Computed values

formula & space group & case & theory & remark & result \\
\hline
baddeleyite-type HfO$_{2}$ & - & As incorporated on the Hf sublattice, charge 0, spin 1/2, about C1 symmetry, nucleus: As with 3 O at 1.79 to 1.81 Å, part of the defect and with the most spin & PBEsol on HSE06 geometries & this charge is never the stable one & C$_{Q}$(⁷⁵As) -74.1 MHz; spin density integrated over the atom's Voronoi cell 0.300 electrons \\
alpha-quartz SiO$_{2}$ & P3$_{2}$21, trigonal & As incorporated on the Si sublattice next to Al incorporated on the Si sublattice, charge -1, spin 1/2, about C1 symmetry, nucleus: As with 4 O at 1.69 to 1.85 Å, part of the defect and with the most spin & HSE06 & this charge is never the stable one & C$_{Q}$(⁷⁵As) -120 MHz; EFG asymmetry parameter η 0.11; spin density integrated over the atom's Voronoi cell 0.407 electrons; integrated s spin density inside the atomic PAW sphere 0.165 electrons; site-projected net spin of p character (PAW sphere) 0.100 electrons; d-projected spin magnetization within the atom's PAW sphere 0.012 electrons \\
cubic GaAs & - & Ga-on-As antisite, charge -1, spin 1/2, about C3v symmetry, nucleus: As with 4 Ga at 2.45 Å, 7.96 Å from the atom with the most spin, mean of 3 alike & HSE06 & rough, as it's sensitive to the k-mesh & C$_{Q}$(⁷⁵As) -6.18 MHz; EFG asymmetry parameter η 0.46 \\
2H-AlN & - & As incorporated on the Al sublattice, charge -1, spin 1/2, about Cs symmetry, nucleus: As with 2 N at 1.95 Å, part of the defect and with the most spin & HSE06 & this charge is never the stable one & C$_{Q}$(⁷⁵As) -176 MHz; EFG asymmetry parameter η 0.46; spin density integrated over the atom's Voronoi cell 0.472 electrons; integrated s spin density inside the atomic PAW sphere 0.011 electrons; site-projected net spin of p character (PAW sphere) 0.272 electrons; d-projected spin magnetization within the atom's PAW sphere 0.009 electrons \\
zincite (ZnO) & - & As incorporated on the Zn sublattice, charge +2, spin 1/2, about C3v symmetry, nucleus: As with 4 O at 1.79 to 1.86 Å, part of the defect and with the most spin & r2SCAN on HSE06 geometries & this charge is never the stable one & C$_{Q}$(⁷⁵As) -19.5 MHz; spin density integrated over the atom's Voronoi cell 0.206 electrons \\
corundum (Al$_{2}$O$_{3}$) & - & As incorporated on the Al sublattice, charge -1, spin 1/2, about C3 symmetry, nucleus: As with 3 O at 1.98 Å, part of the defect and with the most spin & HSE06 & - & C$_{Q}$(⁷⁵As) -384 MHz; EFG asymmetry parameter η 0.00; spin density integrated over the atom's Voronoi cell 0.648 electrons; integrated s spin density inside the atomic PAW sphere -0.004 electrons; site-projected net spin of p character (PAW sphere) 0.448 electrons; d-projected spin magnetization within the atom's PAW sphere 0.009 electrons \\
wurtzite GaN & P6$_{3}$mc, hexagonal & Ga vacancy next to As incorporated on the N sublattice, charge -2, spin 1/2, about Cs symmetry, nucleus: As with 3 Ga at 2.36 to 2.37 Å, part of the defect and with the most spin & DD-PBE0 on HSE06 geometries & - & C$_{Q}$(⁷⁵As) 163 MHz; spin density integrated over the atom's Voronoi cell 0.335 electrons \\
4H-SiC & - & C self-interstitial next to As incorporated on the Si sublattice, 4H polytype, charge 0, spin 1/2, on the hexagonal site of Si, about Cs symmetry, nucleus: As with 4 C at 1.77 to 1.93 Å, part of the defect, 1.77 Å from the atom with the most spin & HSE06 & - & C$_{Q}$(⁷⁵As) -101 MHz; EFG asymmetry parameter η 0.11; spin density integrated over the atom's Voronoi cell 0.017 electrons; integrated s spin density inside the atomic PAW sphere -0.003 electrons; site-projected net spin of p character (PAW sphere) -0.012 electrons; d-projected spin magnetization within the atom's PAW sphere 0.020 electrons \\
cubic diamond (C) & - & substitutional As dopant, charge 0, spin 1/2, about C3v symmetry, nucleus: As with 4 C at 1.77 to 1.79 Å, part of the defect and with the most spin & r2SCAN on HSE06 geometries & the cell is far too small for this state & C$_{Q}$(⁷⁵As) -20.5 MHz; spin density integrated over the atom's Voronoi cell 0.065 electrons \\
diamond cubic Si & Fd-3m & As on Si's site next to Pt on Si's site, charge 0, spin 1/2, about Cs symmetry, nucleus: As with 3 Si at 2.37 to 2.38 Å and 1 Pt at 2.43 Å, part of the defect, 2.43 Å from the atom with the most spin & HSE06 & - & C$_{Q}$(⁷⁵As) -111 MHz; EFG asymmetry parameter η 0.01; spin density integrated over the atom's Voronoi cell 0.015 electrons; integrated s spin density inside the atomic PAW sphere -0.002 electrons; site-projected net spin of p character (PAW sphere) -0.006 electrons; d-projected spin magnetization within the atom's PAW sphere 0.005 electrons \\
monoclinic ZrO2 & P21/c & As on O's site, charge +2, spin 1/2, on the O site with 3 Zr at a mean 2.09 Å, about C1 symmetry, nucleus: As with 1 O at 1.90 Å and 3 Zr at 2.58 to 2.86 Å, part of the defect and with the most spin & r2SCAN on HSE06 geometries & this charge is never the stable one & C$_{Q}$(⁷⁵As) -352 MHz; spin density integrated over the atom's Voronoi cell 0.498 electrons \\
beta-Si$_{3}$N$_{4}$ & P6$_{3}$/m, hexagonal & As incorporated on the Si sublattice, charge -2, spin 1/2, about C1 symmetry, nucleus: As with 2 N at 1.88 to 1.91 Å, part of the defect and with the most spin & HSE06 & this charge is never the stable one; the sign means little, as η is near 1 & C$_{Q}$(⁷⁵As) 176 MHz; EFG asymmetry parameter η 0.96 \\